r²SCAN+rVV10 predicts that 82.2TiO2–11.1Nb2O5–6.7PbO glass (mol%) (remark: a learned potential made the glass; this method failed its lab check; its conductivities tend to be low) has a Allen-Feldman thermal conductivity (100 K) of 0.465 W/(m K), a Allen-Feldman thermal conductivity (150 K) of 0.681 W/(m K), a Allen-Feldman thermal conductivity (200 K) of 0.837 W/(m K), a Allen-Feldman thermal conductivity (250 K) of 0.950 W/(m K), a Allen-Feldman thermal conductivity (400 K) of 1.13 W/(m K) and a Allen-Feldman thermal conductivity (500 K) of 1.19 W/(m K).